Calculated properties

| Formula | Symmetry | System | Functional | Remark | Net magnetic moment [μB per atom] |
|---|---|---|---|---|---|
| K2CuC2O6 | Fdd2, No. 43 | - | HLE16 | - | 0.09 |
| CsRb2MnO4 | I-4, No. 82 | in the unit cell of CsRb2ReO4 | mBJ | - | 0.25 |
| MnCu5As | P4/mmm, No. 123 | pressure: 20 GPa | SCAN+rVV10 | - | 0.61 |
| BaYb2NiO5 | Immm, No. 71 | -0.75% [001] uniaxial strain | HLE17 | 4f moments left out | 0.22 |
| Co3AuAl4 | P3m1, No. 156 | - | rVV10 | - | 0.41 |
| Cs2Eu2PAs | P4mm, No. 99 | - | DFT-PBEsol | - | 2.33 |
| Mg4VO5 | I4/m | spins up-up-down | PBE0-1/3 | - | 0.10 |
| CuGeF4 | C2/c, No. 15 | pressure: 3 GPa | HISS | - | 0.17 |
| PbMn2SeTe2 | P3m1, No. 156 | - | MS2 | not the ground state | 1.67 |
| MnCoAl2 | P4/mmm, No. 123 | - | DFT (LDA) | - | 0.36 |
| MnPdP | P-62m, No. 189 | parallel spins | DFT (LDA) | - | 0.80 |
| Fe3Co4Ni3 | P3m1, No. 156 | - | HSEsol | - | 1.89 |